DFT results

r2SCAN meta-GGA run on diamond-cubic Ge, Sn–H complex (Sn_Ge–H_i), at the measured lattice, charge -1, C3v symmetry (remark: the cell may be too small) finished: H–Ge bond length at the defect (64-site supercell, single k-point) = 1.639 Å, net integrated spin magnetization = 0 μB
r2SCAN meta-GGA run on zinc-blende InP [F-43m], Be on In's site next to O on P's site, charge +2, Cs symmetry, atom: the defect's Be, with 1 O and 2 P as neighbours finished: ωE (stiffest axis, all other atoms clamped) = 825 cm⁻¹, Einstein-oscillator wavenumber ν̃_E for one atom vibrating along its second-stiffest axis in an otherwise rigid lattice = 524 cm⁻¹, Einstein wavenumber along the softest principal axis (all other atoms fixed) = 356 cm⁻¹